DFT results

Pb3Cd2S3Te2 (R3m), +3% uniaxial strain along [1-100]
functional: r²SCAN
volume: 27.5 Å³ per atom

MgHfNi4 (F-43m)
functional: HSEsol
remark: without LO-TO splitting
highest zone-center phonon: 373 cm⁻¹